Computed values

Crystal; Symmetry; Case; Method; Cell volume per atom [Å³ per atom]
Cr3V5; P4/mmm, No. 123; under uniaxial strain of +1% in the [110] direction; PBEsol; 12.2